| Crystal | Space group | System | Functional | Remark | Result |
|---|---|---|---|---|---|
| monoclinic ZrO$_{2}$($\bar{1}$11) hydroxylated to 4.5 bridged OH groups/nm² | - | surface Zr atom (bonded to 6 O, and to F of the adsorbate; 1.6 Å below the adsorbate-free surface's top heavy atom; one of 2 alike) beside intact adsorbed HfF4, at a coverage of 0.75/nm² | r2SCAN ΔSCF on r2SCAN+rVV10 geometries | its lab check passed, but had no case like this; its calibration, in a metal, may not carry over; a bond of the surface opens; less sure for a transition metal in a compound | core-level Zr 3d5/2 binding energy (from the vacuum level of the adsorbate-free surface, calibrated to one measured line) 186.20 eV |
| gaseous W(PF3)2 | - | name: bis(trifluorophosphine)tungsten | G0W0@ωB97X-D3(BJ)//ωB97X-D3(BJ) | not checked against measurements | binding energy of occupied level 13 (counted from the highest, with levels of like energy grouped) 18.7 eV; binding energy of occupied level 14 (counted from the highest, with levels of like energy grouped) 18.9 eV; binding energy of occupied level 15 (counted from the highest, with levels of like energy grouped) 21.9 eV; binding energy of occupied level 16 (counted from the highest, with levels of like energy grouped) 37.5 eV; binding energy of occupied level 17 (counted from the highest, with levels of like energy grouped) 39.0 eV |
| amorphous TiO2 | - | one triplet O2 molecule, at one cell's lowest site, centred 2.29 Å from the nearest atom of the undisturbed glass, closest contact O to O 2.48 Å | rev-vdW-DF2 on r2SCAN+rVV10 geometries | not checked against measurements; a learned potential made the glass; bonds of the glass change; the search can miss sites where the gas takes an electron or reacts | solution energy (from the free gas, negative if bound) 0.98 eV |
| amorphous In-Ga-Zn-O (In:Ga:Zn = 1:3:6) | - | Zn atom (with a share of the trapped electrons; neighbours O at 1.96, 2.02 and 2.03 Å; nearest metal Zn at 2.51 Å; 2.81 Å from the defect) at interstitial H (charge -1; as a hydroxyl; nearest metals Zn at 2.3 Å, Zn at 2.3 Å, Zn at 2.6 Å, Zn at 2.7 Å and In at 2.8 Å) | LAK ΔSCF on r2SCAN geometries | not checked against measurements; a learned potential made the glass; metals trap two of the electrons, and in HSE06 such forms are almost never as stable as charge +1; without the cell's charged background, about 0.2 eV higher per unit of positive charge | core-level Zn 2p binding-energy shift (relative to its element's mean in the defect-free film) 0.01 eV |
| Ni_Ti defect at a depth of 0.6 Å in Si/Ti-terminated C54-TiSi$_{2}$(131) | - | indices refer to a cell with a < b < c | rev-vdW-DF2 | this method missed its lab check on pure metals | substitution energy (Ni taken from ferromagnetic solid Ni, Ti returned to solid Ti) 0.88 eV; segregation energy (from the like site 4.6 Å deep, negative if this site is favored) -0.89 eV |
| interstitial Cl atom in a stack of amorphous HfO$_{2}$ and amorphous SiO$_{2}$ contacted on both sides by TiN(001) electrodes, with 1.7 additional O atoms per square nanometre | - | 2.3 Å from the electrode's outer plane at interface 1 (with the amorphous HfO2), 8.6×10¹³ per cm² | GGA-PBEsol | one site in one model; the defect moves or rebonds away from this site | number of Bader electrons that the electrode gains from the defect -0.45; Bader charge of the Cl atom -0.69 e |
| amorphous In-Ga-Zn-O (In:Ga:Zn = 3:1:2) | - | In atom (with a share of the trapped electrons; neighbours O at 2.12, 2.22 and 2.26 Å; nearest metal Zn at 3.05 Å; 1.47 Å from the defect) at an O vacancy with one H 2.8 Å away (charge -1; as H on metal; the missing O was bonded to 2 In, 1 Ga and 1 Zn; the metals nearest to the vacant site are In at 1.5 Å, In at 2.1 Å, Zn at 2.2 Å, Ga at 2.2 Å and Ga at 3.4 Å) | HSE06 on r2SCAN geometries | such values missed their lab check, which had only other elements; a learned potential made the glass; metals trap two of the electrons, and in HSE06 such forms are almost never as stable as charge +1 | quadrupole coupling C_Q of ¹¹⁵In -314 MHz; field-gradient asymmetry η 0.51 |
| gaseous GeH(SiH3) | - | name: hydrido(silyl)germanium | binary-encounter-Bethe (BEB) theory on G0W0 levels//ωB97X-D3(BJ) | not checked against measurements | electron-impact ionization rate coefficient (Maxwellian electrons, kT = 2 eV) 5.7e-16 m³/s; electron-impact ionization rate coefficient (Maxwellian electrons, kT = 3 eV) 3.8e-15 m³/s; electron-impact ionization rate coefficient (Maxwellian electrons, kT = 5 eV) 2.1e-14 m³/s; electron-impact ionization rate coefficient (Maxwellian electrons, kT = 10 eV) 8.8e-14 m³/s |
| hafnium disilicide | Cmcm | O–vacancy complex (O$_{\mathrm{i}}$–V$_{\mathrm{Hf}}$) | r²SCAN | another form may be the real one; another form has nearly the same energy | relaxation volume (216-site supercell) 0.4 Å³; distance from the defect atom to the nearest Si atom 1.68 Å; distance from the O defect atom to the center of the vacant site 1.69 Å; Bader charge of the O defect atom -1.69 e |
| amorphous gallium zinc oxide with an atomic Ga:Zn ratio of 1:2 | - | Zn atom (bonded to 4 O; to 5 O without the defect; 3.69 Å from the defect) at an O vacancy with one H 2.1 Å away (charge +1; as H on metal; the missing O was bonded to 3 Ga; the metals nearest to the vacant site are Ga at 1.9 Å, Ga at 2.2 Å, Ga at 2.4 Å, Zn at 2.6 Å and Zn at 2.7 Å) | r²SCAN | such values missed their lab check; a learned potential made the glass | quadrupole coupling C_Q of ⁶⁷Zn 16.5 MHz; field-gradient asymmetry η 0.42 |
| uncovered (0001) face of ruthenium | - | C atom (bonded to H and 2 C, and to 2 Ru of the surface) of intact adsorbed Mo(C6H6)2, at a coverage of 0.99/nm² | RPBE ΔSCF on r2SCAN+rVV10 geometries | not checked against measurements; partly dissociated, with a bond stretched by over 18%; at best metastable, as a reacted form is lower | core-level C 1s binding-energy shift (relative to C bonded to H, 2 C and Mo in gaseous Mo(C6H6)2, after adding the adsorbate-free surface's work function) -0.35 eV |
| RuF5* → RuF4* + F* on Ru-precovered, Al-terminated RuAl(100) (22.3 Ru/nm²) | - | 1.07 nm² of surface per periodic cell | harmonic transition-state theory on RPBE//rev-vdW-DF2 | the layer has a lower arrangement that the search missed; counts from the reactant's rearranged layer; the layer is metastable; may be too fast, as any rise to the separated fragments isn't counted; further bonds break past the saddle | log10 of the reaction probability per collision from the gas (300 °C) 0.0 |
| wurtzite beryllia | - | P-for-Be substitution (PBe), defect charge +1, conc. 1E20 cm-3, w/o free-carrier scattering, directional avg. | r2SCAN + T-matrix and Boltzmann transport | this method missed its lab check on dopants that give free carriers; the defect's scattering is probably a little low | lattice thermal conductivity at 300 K (free paths limited by boundaries to 20 nm) 38.5 W/(m K); lattice thermal conductivity at 300 K (free paths limited by boundaries to 100 nm) 71.8 W/(m K); lattice thermal conductivity at 300 K (free paths limited by boundaries to 1000 nm) 97.5 W/(m K) |
| low-cristobalite SiO$_{2}$(101) carrying 4.9 single (Q³) SiOH groups per 100 Å² | - | reaction O-SiH(NMe2)2* + OH → O-SiH(NMe2)(OH)* + NMe2 (ligand's substitution by a radical; following O-H* + SiH(NMe2)3 → O-SiH(NMe2)2* + HNMe2; the grafted Si is bonded to one O of the surface), 1.63 nm² surface cell | RPBE//r2SCAN+rVV10 | not checked against measurements; a higher saddle may lie on the way; an electron probably moves, or a bond changes, on adsorption; the surface has already gained unpaired spins | activation barrier (from the adsorbed state) 0.24 eV |
| tetragonal polymorph of HfO$_{2}$ (P42/nmc) with cerium replacing 12.5% of the host cations | - | lattice-matched to the polar phase's (001) plane under +2% biaxial strain, own minimum-energy orientation, cation disorder from a single Hf$_{28}$Ce$_{4}$O$_{64}$ SQS | r²SCAN | the same calculation in r2SCAN+rVV10 missed its lab check; the tetragonal cell is distorted, and is tetragonal only on average | energy relative to the polar Pca21 film -9.6 meV per formula unit |
| 4H-SiC | P63mc | Cl on C's site next to Sc on Si's site, 4H polytype, charge -2, on the C site with 4 Si at 1.88 to 1.90 Å and the Si site with 4 C at 1.88 to 1.89 Å | r²SCAN | - | Bader charge of Si (mean over 3 atoms 3.3 Å from the defect's centre) 2.75 e; Bader charge of C (mean over 2 atoms 3.6 Å from the defect's centre) -2.79 e; Bader charge of C (mean over 2 atoms 3.8 Å from the defect's centre) -2.76 e; Bader charge of Si (one atom 4.1 Å from the defect's centre) 2.75 e |
| ferroelectric o-phase (Pca21) Hf$_{0.5}$Zr$_{0.5}$O$_{2}$ (001) layer between two grounded V-terminated VN (111) contacts | - | cation-ordered monodomain film of 8 cation layers, rocksalt VN electrodes strained to the film lattice, sharp interfaces, P relative to cubic fluorite | LDA on r2SCAN+rVV10 geometries | the same calculation in r2SCAN+rVV10 missed its lab check; includes any change in the interface's bonding | change in the electron barrier on polarization switching (pointing away from the electrode minus toward it) -0.48 eV |
| HfF$_{4}$(100) surface | - | reaction Hf* + 4 F* + N2H4(g) → Hf vacancy + HfF4(N2H4)(g) at a top Hf atom (originally bonded to 6 F), surface unit cell of 1.52 nm² | HSE06-D3(BJ)//r2SCAN+rVV10 | not checked against measurements | overall reaction energy per atom removed 2.19 eV |
| amorphous indium zinc oxide with an atomic In:Zn ratio of 2:1 | - | O atom (bonded to 3 In and 1 Zn; 2.85 Å from the defect) at interstitial H (charge -1; as a hydroxyl; nearest metals Zn at 2.5 Å, In at 2.6 Å, In at 2.6 Å, Zn at 2.7 Å and In at 2.9 Å) | r²SCAN | not checked against measurements; a learned potential made the glass; it may ionize in a larger cell; metals trap two of the electrons, and in HSE06 such forms are almost never as stable as charge +1; includes a lasting rearrangement of the glass; without the cell's charged background, about 0.2 eV higher per unit of positive charge; with the core hole its sign may differ | initial-state O 1s binding-energy shift (relative to its element's mean in the defect-free film) 0.05 eV; initial-state O 1s binding-energy shift (relative to the same atom without the defect) -0.16 eV |
| gaseous TiCl4(SMe2) | - | name: tetrachloro(dimethyl sulfide)titanium | binary-encounter-Bethe (BEB) theory on G0W0 levels//ωB97X-D3(BJ) | not checked against measurements | electron-impact ionization rate coefficient (Maxwellian electrons, kT = 2 eV) 5.8e-16 m³/s; electron-impact ionization rate coefficient (Maxwellian electrons, kT = 3 eV) 5.4e-15 m³/s; electron-impact ionization rate coefficient (Maxwellian electrons, kT = 5 eV) 3.7e-14 m³/s; electron-impact ionization rate coefficient (Maxwellian electrons, kT = 10 eV) 2e-13 m³/s |
| C on N's site with added H near the interface of Al2O3 on GaN(0001) | - | at a depth of 4.1 Å in GaN, measured from interface 1 between its Ga face (0001) and Al$_{2}$O$_{3}$ | HSE | one site in one model; not checked against measurements | passivation reaction energy (negative if exothermic) exchanging atoms with H2 molecules (Fermi level at mid-gap of GaN) -0.24 eV |
| bare AlN(10-10) | - | Cl atom (bonded to Al of the surface) of reacted Si2Cl6 (split into Cl4Si2 (on Al and N) and 2 × Cl (on Al)), coverage 1.08 per nm² | r2SCAN ΔSCF on r2SCAN+rVV10 geometries | not checked against measurements; other products may be lower | core-level Cl 2p3/2 binding-energy shift (relative to Cl bonded to Si in gaseous Si2Cl6) -3.60 eV; initial-state part of the Cl 2p3/2 shift (relative to Cl bonded to Si in gaseous Si2Cl6) -2.45 eV; final-state (screening) part of the Cl 2p3/2 shift (relative to Cl bonded to Si in gaseous Si2Cl6) -1.15 eV |
| amorphous Ga-Zn oxide (Ga:Zn = 1:1) | - | O atom (bonded to 1 Ga and 2 Zn; to 2 Ga and 1 Zn without the defect; 3.07 Å from the defect) at an O vacancy (charge 0; the missing O was bonded to 2 Ga and 1 Zn; nearest metals Ga at 1.5 Å, Ga at 1.7 Å, Ga at 3.5 Å, Ga at 3.6 Å and Zn at 3.6 Å) | LAK on r2SCAN geometries | such values missed their lab check; a learned potential made the glass; includes a lasting rearrangement of the glass | quadrupole coupling C_Q of ¹⁷O -3.37 MHz |
| ordered AlSb$_{0.125}$As$_{0.875}$ | F$\bar{4}$3m | Ir-for-Al substitution (IrAl), ordered alloy, 16e Wyckoff site, mixed As3Sb1 coordination shell, average bond length 2.49 Å | r2SCAN with HSE06 band edges | a charge may not be stable | highest stable charge 2 e |
| amorphous HfO2 with 6.7 OH per nm² | - | surface Hf atom (bonded to 6 O, and to Cl of the adsorbate; 3.3 Å below the adsorbate-free surface's top heavy atom) beside intact adsorbed GaCl3, coverage 0.84 per nm² | r2SCAN ΔSCF on r2SCAN+rVV10 geometries | its lab check passed, but had no case like this; one small patch, and a learned potential made the glass; its calibration, in a metal, may not carry over; a bond of the surface opens; less sure for a transition metal in a compound | core-level Hf 4f7/2 binding energy (from the vacuum level of the adsorbate-free surface, calibrated to one measured line) 20.83 eV |
| the reaction MoOCl4* → MoCl4* + O* on Mo(110) precovered with 14.3 Zn per nm² | - | 1.12 nm² cell | rev-vdW-DF2 | this method missed its lab check on clean surfaces' barriers; only an estimate, as no saddle converged | activation barrier from the adsorbed reactant 1.62 eV; energy of the transition state relative to the gas-phase reactant -0.86 eV |
| adsorbate-free β-Ga$_{2}$O$_{3}$(010) | - | surface Ga atom (bonded to 5 O; 1.7 Å below the adsorbate-free surface's top heavy atom) beside reacted GaMe3 (split into C2H6Ga (on O) and CH3 (on Ga)), at a coverage of 0.73/nm² | PBEsol ΔSCF on r2SCAN+rVV10 geometries | its lab check passed, but had no case like this; the surface is metastable, as it has a lower form; other products may be lower | core-level Ga 2p3/2 binding-energy shift (relative to the substrate's own line) 0.32 eV |
| amorphous In-Ga-Zn-O (In:Ga:Zn = 2:1:3) | - | H atom (neighbours Ga at 1.65 Å (which has 4 O), In at 2.16 Å (5 O); nearest O at 2.73 and 2.73 Å) at an O vacancy holding one H (charge +1; as H on metal; the missing O was bonded to 2 In, 1 Ga and 1 Zn; nearest metals Ga at 1.7 Å, In at 2.2 Å, In at 2.5 Å, Zn at 2.5 Å and Ga at 3.2 Å) | r²SCAN | such values missed their lab check, which had only other elements; a learned potential made the glass | quadrupole coupling C_Q of ²H 0.059 MHz; field-gradient asymmetry η 0.29 |
| F-doped Σ9 (221)[1$\bar{1}$0] symmetric tilt grain boundary in fcc Ir | - | 1.13 solutes per nm² of boundary | RPBE | the same calculation in r2SCAN missed its lab check | segregation energy from its most stable site in bulk Ir (negative if bound) (most stable site) -1.66 eV |
| α-germanium | - | As–C complex (AsGe–CGe), total spin moment of 1 μB in the 0 charge state and 0 μB in the -1 charge state | HSE06 + one-dimensional multiphonon theory | the pair isn't bound at some charges; from an extrapolated curve; such values missed their lab check badly, and real capture can be far faster | direct multiphonon capture cross-section at 300 K (electron capture at charge 0) 1.6e-14 cm²; direct multiphonon capture cross-section at 150 K (electron capture at charge 0) 2.1e-14 cm²; direct multiphonon capture cross-section at 450 K (electron capture at charge 0) 1.3e-14 cm²; direct multiphonon capture coefficient at 300 K (electron capture at charge 0) 4.1e-07 cm³/s; activation energy of the capture cross-section near 300 K (electron capture at charge 0) -0.01 eV |
| adsorbate-free β-Si$_{3}$N$_{4}$(0001) | - | Zr atom (bonded to 4 N, and to 3 N of the surface) of intact adsorbed Zr(NEtMe)4, at a coverage of 0.67/nm² | r2SCAN ΔSCF on r2SCAN+rVV10 geometries | not checked against measurements; the surface is metastable, as it has a lower form; partly dissociated, with a bond stretched by over 18%; less sure for a transition metal in a compound | core-level Zr 3d5/2 binding-energy shift (relative to Zr bonded to 4 N in gaseous Zr(NEtMe)4) 1.96 eV; initial-state part of the Zr 3d5/2 shift (relative to Zr bonded to 4 N in gaseous Zr(NEtMe)4) 3.26 eV; final-state (screening) part of the Zr 3d5/2 shift (relative to Zr bonded to 4 N in gaseous Zr(NEtMe)4) -1.30 eV |
| C | Fd-3m | W on C's site, charge -1, spin 1/2, about D2d symmetry, nucleus: C with 4 C at 1.52 to 1.55 Å, 3.93 Å from the atom with the most spin, mean of 4 alike | HSE | - | principal ¹³C hyperfine value (smallest in size) 3.58 MHz; principal ¹³C hyperfine value (middle in size) 3.62 MHz; principal ¹³C hyperfine value (largest in size) 5.81 MHz; core-polarization part of the isotropic ¹³C hyperfine coupling -0.46 MHz |